When monoclinic As4 Ga4 In1 N1 (space group Cm) is calculated with DFT-r2SCAN, the ΔE_f is -0.3 eV atom⁻¹.
We ran r2SCAN+rVV10 on monoclinic Mo1 Pt2 S5 Te1 (space group Cm) and found that its ΔE_f is -0.4 eV atom⁻¹.
We ran DFT-r2SCAN on orthorhombic Hf3 Mg1 N1 (space group Cmcm) and found that its ΔE_f is -0.7 eV atom⁻¹.
When orthorhombic As1 K1 (space group P2₁2₁2₁) is calculated with r2SCAN+D3(BJ), the ΔE_f is -0.6 eV atom⁻¹. Experimentally, As1 K1 (P212121) has a formation enthalpy of -102.9 kJ/mol (298 K).
When a free-standing 2D crystal of monoclinic Br2 Cl1 Cr1 (space group C2/m) (1 layer) is calculated with rev-vdW-DF2, the ΔE_f is -1.1 eV atom⁻¹.
When ScPtAgZn (space group F-43m) is calculated with DFT-r2SCAN, the ΔE_f is -0.6 eV atom⁻¹.
When orthorhombic As1 Co2 Fe2 P3 Pd4 (space group Fmm2) is calculated with AM05 (remark: doubtful: it includes the strain energy of another functional's geometry), the ΔE_f is -0.6 eV atom⁻¹.
We ran DFT-HSE06 on monoclinic Cu1 La6 Se5 (space group C2/m) (remark: doubtful: it includes the strain energy of another functional's geometry) and found that its ΔE_f is -1.9 eV atom⁻¹.